Simulation summary

formula; space group; case; theory; remark; result
orthorhombic CrV11; Cmmm; -; SevenNet-l3i5 (machine-learned potential); without LO-TO splitting; highest Γ-point phonon frequency 230 cm^-1
monoclinic AlW3Mo2; Cm; -; EAM (force field); -; "aggregate shear-wave velocity VS 2.833 km s⁻¹; Debye temperature from elastic constants 373.2 K"
orthorhombic Co6Mn5Si; Immm; -; PBEsol+DMFT; -; "maximum long-time d-shell magnetic moment in the paramagnetic phase 3.322 μB; maximum instantaneous local moment of a d shell 3.530 μB"
ordered Zr0.75Ti0.25S2; -; 2D sheet; LDA; -; ionisation energy 6.49 eV
MoWNb; -; slab cut parallel to the (110) plane, film thickness ca. 8 Å, Miller–Bravais indices {10-10} in the hexagonal parent, Al substitution at the outermost W positions; r²SCAN; -; density of states within about 0.2 eV of the Fermi energy 0.806 states/eV per atom
hexagonal Sn2FeY6; P-62m; (10-10) slab, 7.0 Å thin film; HSE06; -; theoretical band-gap energy 0.00 eV
rhombohedral Ni6Nb2Ta5; R-3m; (10-11) slab, 8.3 Å thin film; r²SCAN; -; E_surf 2.91 J m-2
Pb2SnSeTe2; P3m1; -; HISS+SOC; doubtful: the gap is so narrow that the bands may be inverted; electron band mass 0.04 mₑ
monoclinic InPdBa; C2/m; (001) slab, 17.1 Å thin film; HSE06; -; density of states within about 0.2 eV of the Fermi energy 0.542 states/eV per atom
trigonal Zn2HgCd3S6; P3m1; N_S (site 5 of 6), sublattice concentration 1/18; DD-r2SCANH; doubtful; "total magnetization of the cell 0.000 μB; highest spin moment of any atom 0.000 μB"
trigonal ordered GaSe0.5S0.5; P-3m1; 2D sheet, 2 layers thick; HSE06@PBE; -; electron affinity 3.64 eV
orthorhombic Cu13Au3; Amm2; Ag_Au (next to 2 Au and 10 Cu), sublattice concentration 1/6; SOGGA; -; substitution energy 0.35 eV